formula, space group, case, theory, remark, N(E) within ~0.2 eV of E_F [states/eV per atom]
B2 CoGa(110) slab, -, 8.2 Å film, WC, -, 0.799
VTi₂CN₂, P3̄m1, -, vdW-DF-cx, doubtful, 0.463
vacancy-ordered double perovskite cesium hexachlorotungstate(IV), Fm3̄m, "(111) facet, 6.1 Å film", PBE, "doubtful: the average over energy may be far from the value at the Fermi level itself, and can even change the other way", 1.563
Ta₂GeTe(010) slab, Imm2, 3.6 Å film, PBE, -, 1.017